Simulation summary

- gas-phase reaction TiF(NMe2)3 → Ti(NMe2)3 + F: PBE0-D3(BJ) Ti-F bond distance to the departing ligand in the reactant complex 1.807 Å, total WMBO to the leaving ligand 0.71, relaxed force constant of the bond that breaks 344 N/m, sum of Bader atomic charges over the leaving ligand in the reactant -0.72 e, electronic dissociation energy to unrelaxed fragments 642 kJ mol⁻¹
- gas-phase reaction TiF2 → TiF + F: PBE0-D3(BJ) Ti-F bond distance to the departing ligand in the reactant complex 1.790 Å, total WMBO to the leaving ligand 0.79, relaxed force constant of the bond that breaks 377 N/m, sum of Bader atomic charges over the leaving ligand in the reactant -0.73 e, electronic dissociation energy to unrelaxed fragments 609 kJ mol⁻¹